Calculated properties

Calculations on Ba2SnI6 (C2/m) (on the lattice of Sr2SnI6) with r2SCAN+rVV10 yield an average nearest-neighbor distance of 3.258 angstrom and an avg. NN distance at the Ba site (6 neighbors) of 3.423 angstrom.
With r2SCAN meta-GGA, we obtain for Y2Cu2Te (#187) (remark: without LO-TO splitting) a highest optical phonon frequency at Γ of 231 1/cm.
Calculations on Hf2Cl4I3Br (P1) with rVV10 yield an enthalpy of formation of -1.7 eV atom⁻¹.
Calculations on Hf4AlN2Te (#187) with r2SCAN meta-GGA yield a density of states N(E) averaged over approximately EF ± 0.2 eV of 0.369 states/eV per atom.
With GGA-PBEsol, we obtain for NaRhTe2 (#164) a mean atomic volume of 25 A^3/atom.
Calculations on Hf3VN4 (#47) (in the unit cell of Hf3TiN4) with HSE06 hybrid DFT yield a density of states N(E) averaged over approximately EF ± 0.2 eV of 0.179 states/eV per atom, an electron spin polarization in an energy window around EF of -14.59 % and a maximum spin magnetic moment on a single atom of 2.092 Bohr magnetons.
With PBEsol+DMFT, we obtain for Pt3VSe2Te6 (P3m1) a theoretical band-gap energy of 0.0 eV.
Calculations on ordered Cd0.25Hg0.25Zn0.5Se (#111) (in the unit cell of CdHgZn2S4) with r2SCAN meta-GGA yield a theoretical Eg^dir of 1.155 eV.